low quartz (silicon dioxide), C substituting for O next to S substituting for O (CO–SO), most stable geometry for each charge state / HSE06 (remark: not checked against measurements) / relaxation volume of the defect with charge 0: 7.8 Å3 / dE_f/dε for biaxial strain in the (001) plane, tension positive, q = 0: -3 meV/% / lowest slope of formation energy vs. tensile strain among defect orientations, uniaxial stress along [100], charge 0: -55 meV/% / rate of change of the formation energy with uniaxial-stress tensile strain along [100], q = 0, highest value over orientations: 27 meV/%
amorphous In-Ga-Zn-O (In:Ga:Zn = 1:4:1), O atom (neighbours Ga at 1.93 Å (which has 4 O), Ga at 1.94 Å (4 O), In at 2.33 Å (5 O), In at 2.41 Å (5 O); 2.8 Å from the defect) at an O vacancy (charge +2; the missing O was bonded to 3 Ga; nearest metals Ga at 1.7 Å, Ga at 2.3 Å, Ga at 2.3 Å, Ga at 3.4 Å and Ga at 3.6 Å) / LAK on r2SCAN geometries (remark: such values missed their lab check; a learned potential made the glass; the sign means little, as η is near 1) / oxygen-17 quadrupolar coupling C_Q: -2.03 MHz / quadrupole asymmetry parameter η: 0.84
bare TiN(100) surface, Si atom (bonded to 4 O, and to N of the surface) of intact adsorbed Si(OEt)4, adsorption density 0.86 nm⁻² / PBEsol ΔSCF on r2SCAN+rVV10 geometries (remark: its lab check passed, but had no case like this; the hole is probably overscreened in this small cell) / Si 2p3/2 BE (vs. E_F, one-point calibration to experiment): 102.82 eV
cluster of 2 Ru atoms on the 2×1-reconstructed Si(100) surface with one Cl adsorbed on each dimer atom, putative ground state, reactive adsorption included / r2SCAN+rVV10 (remark: this method missed its lab check; an atom lies within the surface; the lowest form lies wholly beneath the top layer; it reacts with the surface, and a lower structure may well be missing) / excess energy per atom relative to the bulk metal: 1.20 eV
AuAl2 in Fm-3m, Bi on Al's site / r2SCAN / Bader charge on Bi: 0.15 e / magnetic moment on the Bi atom: 0 μ_B / defect relaxation volume: 15.2 Å3 / closest Bi-Au contact: 2.78 Å / closest Bi-Al contact: 3.11 Å
fluorinated (-111) facet of m-HfO2 (θ_F = 18.3 nm⁻²), N atom (bonded to H, C and Si; one of 2 alike) of intact adsorbed SiH2(NHtBu)2, adsorption density 0.76 nm⁻² / PBEsol ΔSCF on r2SCAN+rVV10 geometries (remark: not checked against measurements; the surface is metastable, as it has a lower form; a bond of the surface opens) / core-level N 1s binding-energy shift (relative to N bonded to H, C and Si in gaseous SiH2(NHtBu)2): 0.06 eV
Pca2_1 Hf0.5Zr0.5O2:(Gd,Ge) with 6.25% Gd and 3.12% Ge on the cation sublattice and 1.56% charge-compensating V_O on the O sublattice, 0 GPa, Zr15Hf14Gd2GeO63 quasirandom supercell, single configuration, single domain, 1-axis on the long axis, 3-axis on the polarization vector as defined from cubic fluorite / r2SCAN (remark: not checked against measurements) / elastic modulus C11: 314 GPa / elastic modulus C22: 381 GPa / elastic modulus C33: 384 GPa / elastic modulus C23: 128 GPa / elastic modulus C13: 104 GPa / elastic modulus C12: 127 GPa
(Mg, Hf) co-doped layered hexagonal GaN with 16.7% Mg and 16.7% Hf on the cation sites, layers held flat, epitaxial constraint: wurtzite-phase (0001), biaxial strain -2%, single quasirandom configuration, Ga32Mg8Hf8N48 / HSE06 on r2SCAN+rVV10 geometries (remark: not checked against measurements) / valence-band maximum (VBM) position vs. that of the WZ film, with energies lined up at the anions: 0.33 eV / lowest unoccupied level with respect to that of the wurtzite film, using the anions for alignment: 0.13 eV
indium zinc oxide (amorphous, 5 In per 1 Zn), O atom (bonded to 4 In; 3.65 Å from the defect) at interstitial H (charge +1; as a hydroxyl; nearest metals Zn at 2.5 Å, In at 2.6 Å, In at 2.6 Å, In at 3.0 Å and Zn at 3.2 Å) / HSE06 on r2SCAN geometries (remark: such values missed their lab check; a learned potential made the glass; the sign means little, as η is near 1) / oxygen-17 quadrupolar coupling C_Q: -1.36 MHz
the aqueous cleavage of the Si-Cl bond of Si(SiH3)3-Cl (a cluster model of silicon after a halogen's etch) by HF, 1 further explicit water, etchant at 1 mol/L, associative path / PBE0-D3(BJ)/SMD//B3LYP-D4 (remark: this method missed its lab check) / Gibbs free energy of the reactant complex relative to the separated reactants at 25 °C: 33.1 kJ mol⁻¹ / free energy of the adduct intermediate relative to the isolated reactants at 25 °C: 52.4 kJ mol⁻¹ / relative Gibbs energy of the post-reaction complex (25 °C, separated reactants as zero): 33.0 kJ mol⁻¹
the reaction Rh(C2H4)2(acac)* → Rh(C2H4)2* + acac* on Rh(211) precovered with 4.5 Si per nm², 1.78 nm² cell, acac: acetylacetonate / harmonic transition-state theory on rev-vdW-DF2 (remark: this method missed its lab check on clean surfaces' barriers; may be too fast, as any rise to the separated fragments isn't counted) / log10(k_f/s⁻¹) at 200 °C: 9.1 / log10(k_f/s⁻¹) at 300 °C: 10.0 / log10(k_f/s⁻¹) at 400 °C: 10.6 / log₁₀ of the surface reaction probability per collision from the gas phase at 300 °C: 0.0
Sb-doped 2H-MoSe2 (P63/mmc) with 2.08% of Se sites substituted (6.7×10²⁰ cm⁻³), layered bulk, neutral dopants in a periodic supercell, undoped r2SCAN+rVV10 lattice parameters, without SOC / LAK on r2SCAN+rVV10 geometries (remark: the same calculation in HSE06 missed its lab check) / rigid-band optical effective mass of the undoped host along the c axis at the same hole density: 1.26 m₀ / m_opt,⊥c of the pristine host under rigid-band hole doping to the same carrier concentration: 0.896 m₀
clean (0001) surface of ruthenium, band of the symmetric W-F stretch of F bonded to Ru and W (one mode per cell) at the reacting site before the step WF4* → WF3* + F* (earlier: WF6 dissociates at its bond to F, then the fragment gives F to the face), 1.0 nm² supercell / r2SCAN+rVV10 / mean length of the bonds involved in the stretch: 1.938 Å / bond-projected interatomic force constant in Cartesian coordinates: 15.7 eV/Å²
β-Si3N4(0001) functionalized with 6.0 NH2 and 6.0 NH per square nanometer, reaction N-H* + W(NtBu)2(NMe2)2 → N-W(NtBu)(NHtBu)(NMe2)2* (addition across a double bond), 1.50 nm² surface cell / transition-state theory on rev-vdW-DF2//r2SCAN+rVV10 (remark: not checked against measurements) / base-10 logarithm of the forward reaction rate constant (s⁻¹) from the adsorbed complex at 100 °C: -11.1 / base-10 logarithm of the forward reaction rate constant (s⁻¹) from the adsorbed complex at 200 °C: -6.0 / base-10 logarithm of the forward reaction rate constant (s⁻¹) from the adsorbed complex at 300 °C: -2.7 / base-10 logarithm of the forward reaction rate constant (s⁻¹) from the adsorbed complex at 400 °C: -0.4
4H-SiC/SiO2 heterostructure formed on the polar faces (model no. 4), regular C-C bond with added 2 F (charge 0; 0.4 Å into the 4H-SiC from the interface at the Si face (0001) of 4H-SiC; nearest its centre are C at 1.2 Å, C at 1.2 Å and F at 1.3 Å) in a stack / PBEsol on HSE06 geometries (remark: atoms' shifts narrowly missed their lab check; one small model of the interface; a bond of the stack has broken; the named bond stays whole, and another breaks) / C 1s ΔBE due to the defect (initial state, single atom, r = 3.7 Å from the defect centre): -0.13 eV / Si 2p ΔBE due to the defect (initial state, single atom, r = 3.8 Å from the defect centre): 0.02 eV / O 1s ΔBE due to the defect (initial state, single atom, r = 3.8 Å from the defect centre): -0.18 eV / Si 2p ΔBE due to the defect (initial state, single atom, r = 3.9 Å from the defect centre): -0.06 eV / C 1s ΔBE due to the defect (initial state, single atom, r = 4.0 Å from the defect centre): 0.03 eV / Si 2p ΔBE due to the defect (initial state, single atom, r = 4.1 Å from the defect centre): -0.14 eV
beryllium and germanium co-doped zinc blende AlN, 4.17 at.% Be and 4.17 at.% Ge on the cation sublattice, 0 GPa, Al44Be2Ge2N48 quasirandom supercell, single configuration / LDA (remark: not checked against measurements) / energy difference from the wurtzite phase, E − E_wurtzite: 49.4 meV per formula unit